DFT results

Formula & Symmetry & System & Theory & Remark & Result \\
\hline
Mn3Cu4Ge2 & P-62m & - & DFT-HSE06 & - & density of states within about 0.2 eV of the Fermi energy 0.284 states/eV per atom; electron spin polarization in an energy window around E_F -14.99 %; largest single-site spin moment (m_max) 4.058 μB \\
CrB-type VB & Cmcm & - & DFT (LDA) & - & density of states within about 0.2 eV of the Fermi energy 0.292 states/eV per atom; average Fermi velocity 4.134 10⁵ m/s \\
(110) Zr3Au surface & P4/mmm & t_film = 4.5 Å & HISS+SOC & - & density of states within about 0.2 eV of the Fermi energy 0.791 states/eV per atom \\
Ni2InSn2 & - & (100) thin film, film thickness ca. 9 Å, Miller indices {100} in the underlying tetragonal lattice, Si substitution at the outermost Sn positions & HISS+SOC & - & density of states within about 0.2 eV of the Fermi energy 0.338 states/eV per atom \\
(11-20) LaRhP surface & P63/mmc & t_film = 4.1 Å & DFT-r2SCAN & - & density of states within about 0.2 eV of the Fermi energy 1.255 states/eV per atom \\
(100) CaPt2GeSi surface & P4/nmm & t_film = 6.4 Å & DFT-PBEsol & - & density of states within about 0.2 eV of the Fermi energy 0.556 states/eV per atom \\
(100) V10Mn surface & C2/m & t_film = 13.7 Å & OFR2 & - & density of states within about 0.2 eV of the Fermi energy 1.377 states/eV per atom \\
YbCr2Si2 & I4/mmm & (100) surface, 5.6 Å film & DFT-r2SCAN & 4f moments left out & density of states within about 0.2 eV of the Fermi energy 0.502 states/eV per atom; electron spin polarization in an energy window around E_F -21.26 %; largest single-site spin moment (m_max) 3.639 μB \\
(110) Zr4PdAg surface & P4/mmm & t_film = 9.3 Å & DFT-r2SCAN & - & density of states within about 0.2 eV of the Fermi energy 1.013 states/eV per atom \\
Co2Cu5 & I4/mmm & - & vdW-DF-cx & - & density of states within about 0.2 eV of the Fermi energy 0.676 states/eV per atom; electron spin polarization in an energy window around E_F -52.52 %; largest single-site spin moment (m_max) 1.483 μB \\
(010) ScZrGa4 surface & Imm2 & t_film = 6.6 Å & HSE12 & - & density of states within about 0.2 eV of the Fermi energy 0.349 states/eV per atom \\
Hf3Se & Cmcm & - & HISS & - & density of states within about 0.2 eV of the Fermi energy 0.409 states/eV per atom \\